First-principles data

According to r2SCAN, La2Zn5Al3 [P-4m2] has a theoretical VBM–CBM gap of 0.00 eV.
According to PBEsol, Au6Ba2GeSi [P4mm] (under 2 GPa) has a theoretical VBM–CBM gap of 0.00 eV.